We ran r²SCAN on cubic TiFe2Si (#225) and found that its density is 6.93 g/cm³, its energy above competing phases is -37 meV/atom and its cohesive energy is 5.20 eV/atom. When cubic V3Si(110) on top of cubic CdS(110) is calculated with r2SCAN+rVV10 (remark: this method failed a lab check: work of separation), the work of separation is 2.67 J/m². When the HfO2/Zr3Mn interface is calculated with r2SCAN with HSE06 band edges (remark: a learned potential made the glass; doubtful), the hole barrier is 4.29 eV. We ran r2SCAN+rVV10 on delafossite PtCoO2(0001) on top of orthorhombic Sc2S3(001) (remark: this method failed a lab check: work of separation) and found that its work of separation is 2.61 J/m². We ran r2SCAN+rVV10 with HSE06 band edges on orthorhombic NiGe(001) on a rhombohedral KNdS2(10-14) substrate (remark: this method failed a lab check: a barrier's change between two metals on one substrate; 4f levels left out) and found that its electron barrier is 0.724 eV and its hole barrier is 2.35 eV. When the HfO2/TiZr interface is calculated with r²SCAN (remark: a learned potential made the glass; this method failed a lab check: effective work function on HfO₂), the effective work function is 3.57 eV. We ran r2SCAN+rVV10 on hexagonal CdSe(11-20) on top of orthorhombic Ca2Si(001) and found that its work of separation is 1.12 J/m², its shortest distance across is 2.43 Å and its interface dipole is 1.52 eV. We ran r2SCAN+rVV10 with HSE06 band edges on cubic LaH2(110) on a GaSe(0001) [P63/mmc] substrate (remark: this method failed a lab check: a barrier's change between two metals on one substrate) and found that its electron barrier is 0.119 eV and its hole barrier is 1.67 eV. When monoclinic NbSb2(10-1) on top of D022 NbGa3(101) is calculated with r2SCAN+rVV10, the work of separation is 2.53 J/m², the shortest distance across is 2.77 Å and the contact potential is 0.294 eV. We ran r2SCAN+rVV10 on a (21-30)-oriented surface of hexagonal Bi3CuTi2Zr3 (#193) and found that its surface energy is 1.36 J/m2. When a (11-23)-oriented surface of rhombohedral Ni16Sr2Li (#160) is calculated with r²SCAN, the surface energy is 1.61 J/m2. We ran r2SCAN+rVV10 on Fm-3m Cu(111) on P-3m1 Nd2O2S(0001) and found that its shortest distance across is 2.14 Å and its interface dipole is 1.50 eV. In the lab, ErSi on Si shows a Schottky barrier for electrons of 0.28 eV (film, to inversion layer on p-type Si) and a Schottky barrier for holes of 0.84 eV (p-type substrate). When Si(110) covered by ErSi is calculated with r2SCAN with HSE06 band edges (remark: 4f levels left out), the electron barrier is 0.512 eV and the hole barrier is 0.607 eV. When the orthorhombic Ag2BaSnSe4(100)/cubic Rb3AuO(110) heterojunction is calculated with r2SCAN+rVV10 with HSE06 band edges, the valence offset (film less substrate) is 0.127 eV and the conduction offset (film less substrate) is 0.0269 eV. We ran r2SCAN+rVV10 with HSE06 band edges on P4/nmm PrOCl(001) on Pm-3m SrTiO3(100) (remark: 4f levels left out) and found that its valence offset (film less substrate) is -1.70 eV and its conduction offset (film less substrate) is 0.859 eV. We ran r²SCAN on W3Zr on amorphous Al2O3 (remark: a learned potential made the glass) and found that its work function of the parted electrode is 3.56 eV and its unrelaxed work of separation is 2.93 J/m².